Q: What does HSE06-D3(BJ)//r2SCAN+rVV10 give for the reaction GeH3* + H* → GeH2* + H2(g) (elimination from an adsorbed fragment; the group's H leaves with the other site's H, and its Ge atom bonds to that site) at two neighbouring rebonded atoms at a step's foot (Si-GeH3 and Si-H) on H-covered Si(001)-(2×1) with rebonded SB step edges, apart from the reacting sites (4.73 nm² supercell) (remark: not checked against measurements)?
A: The energy of reaction to the separated products is 1.12 eV, the ΔE$_{rxn}$ (adsorbed products, before desorption) is 1.04 eV and the desorption energy of the volatile product is 0.09 eV.